DFT results

Within HSE06 on r2SCAN geometries, non-crystalline In–Ga–Zn oxide with [In]:[Ga]:[Zn] = 1:3:2 (pristine) (remark: such values missed their lab check; a learned potential made the glass) is found to have a maximum mean magnitude of the ⁶⁷Zn nuclear quadrupole coupling constant C_Q over 8 quenched samples of 24.1 MHz, a 1σ scatter of the mean quadrupole coupling constant magnitude C_Q of ⁶⁷Zn over 8 quenched samples of 1.1 MHz, a mean size of the quadrupole coupling C_Q of ⁷¹Ga, mean over 8 quenched samples of 16.7 MHz, a gallium-71 mean absolute C_Q (min of 8 quenched samples) of 14.9 MHz, a mean size of the quadrupole coupling C_Q of ⁷¹Ga, highest of 8 quenched samples of 18.7 MHz and a 1σ spread of the average magnitude of the ⁷¹Ga nuclear quadrupole coupling constant (C_Q) over 8 quenched structures of 1.1 MHz.
The 54 Zn atoms in amorphous In-Zn oxide (In:Zn = 1:3) (defect-free, quenched sample 7) was studied in LAK on r2SCAN geometries (remark: such values missed their lab check; a learned potential made the glass), where its mean absolute ⁶⁷Zn NQCC (C_Q) over all Zn nuclei equals 19.3 MHz, its average absolute nuclear quadrupole coupling constant (C_Q) of ⁶⁷Zn for the 45 sites with 4-fold oxygen coordination equals 18.7 MHz and its average absolute nuclear quadrupole coupling constant (C_Q) of ⁶⁷Zn for the 8 sites with 5-fold oxygen coordination equals 19.4 MHz.